[r2SCAN with HSE06's shift] amorphous La0.29Ti0.26Ta0.24Si0.21O1.98 (remark: a learned potential made the glass): calculated Tauc gap = 4.502 eV, refractive index at 633 nm = 2.048